{"formula": "Li2ScInI6", "sg": "Fm-3m", "xc": "PET-OMat-S (machine-learned potential)", "formation enthalpy [eV atom⁻¹]": -0.89}
{"formula": "EuTe", "sg": "Fm-3m", "xc": "PET-OMat-S (machine-learned potential)", "formation enthalpy [eV atom⁻¹]": -1.72, "experiment": "formation enthalpy = -389.9 kJ/mol (rock-salt, 298 K)"}
{"formula": "NaLiAl2S4", "sg": "C2221", "xc": "optB88-vdW", "formation enthalpy [eV atom⁻¹]": -1.47}
{"formula": "RuIrGeSi", "sg": "Pmn21", "xc": "PBEsol", "formation enthalpy [eV atom⁻¹]": -0.50}
{"formula": "Sc2AlN3", "sg": "Imm2", "xc": "PW91", "remark": "doubtful: it includes the strain energy of another functional's geometry", "formation enthalpy [eV atom⁻¹]": -1.51}
{"formula": "NbSi3C4", "sg": "P3m1", "xc": "PBEsol", "formation enthalpy [eV atom⁻¹]": -0.02}
{"formula": "CrCoCl3Br3", "sg": "R3", "xc": "LDA", "remark": "doubtful: it includes the strain energy of another functional's geometry", "formation enthalpy [eV atom⁻¹]": -0.95}
{"formula": "Ti2V2CN", "sg": "I-4m2", "xc": "PBE", "remark": "doubtful: it includes the strain energy of another functional's geometry", "formation enthalpy [eV atom⁻¹]": -0.81}
{"formula": "Hf2Ti3NbN6", "sg": "Cm", "xc": "PBEsol", "formation enthalpy [eV atom⁻¹]": -1.77}
{"formula": "NbSnS4", "sg": "P-6m2", "xc": "rVV10", "formation enthalpy [eV atom⁻¹]": -0.66}
{"formula": "MgCdZnSe3", "sg": "P3m1", "xc": "PET-OMAD-S (machine-learned potential)", "formation enthalpy [eV atom⁻¹]": -0.80}
{"formula": "HfGe3O8", "sg": "C2/m", "xc": "PBE", "remark": "doubtful: it includes the strain energy of another functional's geometry", "formation enthalpy [eV atom⁻¹]": -2.04}